First-principles data

AlCuPd₆ (P4/mmm, tetragonal) by r2SCAN meta-GGA → unscreened plasma energy of free electrons 5.92 eV, plasmonic quality −ε1/ε2 at 633 nm 0.58, sunlight absorbed by an opaque piece 30 %, daylight through a 10 nm film 25 %, width of hyperbolic range 0.00 eV, mean interband ε2 from 800 to 2500 nm 39
Cu₂Pd₄La₃ (C2/m, monoclinic) by r2SCAN meta-GGA → unscreened plasma energy of free electrons 3.48 eV, least unscreened plasma energy over polarisations 2.89 eV, lowest plasmon 9.59 eV, sunlight absorbed by an opaque piece 47 %, daylight through a 10 nm film 25 %, width of hyperbolic range 0.00 eV
Zn₃NiTi (Pm3̄m, cubic) by r2SCAN meta-GGA → unscreened plasma energy of free electrons 2.84 eV, lowest plasmon 13.76 eV, sunlight absorbed by an opaque piece 44 %, daylight through a 10 nm film 26 %, mean interband ε2 from 800 to 2500 nm 45
Al₂FeCr₃ (P4mm, tetragonal) by r2SCAN meta-GGA → unscreened plasma energy of free electrons 1.76 eV, least unscreened plasma energy over polarisations 1.56 eV, lowest plasmon 17.89 eV, sunlight absorbed by an opaque piece 47 %, daylight through a 10 nm film 20 %, width of hyperbolic range 0.00 eV
Al₃Zr₄ (P6/mmm, hexagonal) by r2SCAN meta-GGA → unscreened plasma energy of free electrons 3.92 eV, least unscreened plasma energy over polarisations 3.30 eV, lowest plasmon 16.34 eV, plasmonic quality −ε1/ε2 at 633 nm 0.16, sunlight absorbed by an opaque piece 39 %, daylight through a 10 nm film 20 %
Ti₄YN₆ (Cmcm, orthorhombic) by r2SCAN meta-GGA → unscreened plasma energy of free electrons 2.51 eV, least unscreened plasma energy over polarisations 1.15 eV, lowest plasmon 12.62 eV, sunlight absorbed by an opaque piece 65 %, daylight through a 10 nm film 57 %, width of hyperbolic range 0.43 eV
Fe4CoGa2 (R-3m) by r2SCAN meta-GGA → unscreened plasma energy of free electrons 6.07 eV, least unscreened plasma energy over polarisations 5.63 eV, lowest plasmon 16.76 eV, plasmonic quality −ε1/ε2 at 633 nm 0.20, sunlight absorbed by an opaque piece 39 %, daylight through a 10 nm film 28 %
Zn₄Ir (Im3̄m, cubic) by r2SCAN meta-GGA → unscreened plasma energy of free electrons 4.34 eV, lowest plasmon 13.46 eV, sunlight absorbed by an opaque piece 53 %, daylight through a 10 nm film 38 %, mean interband ε2 from 800 to 2500 nm 14
Au₂Sr₄O (I4/mmm, tetragonal) by r2SCAN meta-GGA → unscreened plasma energy of free electrons 2.97 eV, least unscreened plasma energy over polarisations 2.02 eV, lowest plasmon 2.92 eV, width of clear window above plasmon 0.23 eV, plasmonic quality −ε1/ε2 at 633 nm 1.0, sunlight absorbed by an opaque piece 43 %
AuAg₃Sr₂ (Fmmm, orthorhombic) by r2SCAN meta-GGA → unscreened plasma energy of free electrons 4.61 eV, least unscreened plasma energy over polarisations 3.99 eV, lowest plasmon 7.87 eV, plasmonic quality −ε1/ε2 at 633 nm 0.55, sunlight absorbed by an opaque piece 37 %, daylight through a 10 nm film 38 %
ZnPtRuTi (F4̄3m, cubic) by r2SCAN meta-GGA → unscreened plasma energy of free electrons 1.99 eV, lowest plasmon 14.72 eV, sunlight absorbed by an opaque piece 44 %, daylight through a 10 nm film 20 %, mean interband ε2 from 800 to 2500 nm 38
RuV₃Zr₂ (R3̄m, rhombohedral) by r2SCAN meta-GGA → unscreened plasma energy of free electrons 3.39 eV, least unscreened plasma energy over polarisations 3.12 eV, lowest plasmon 9.90 eV, plasmonic quality −ε1/ε2 at 633 nm 0.26, sunlight absorbed by an opaque piece 36 %, daylight through a 10 nm film 15 %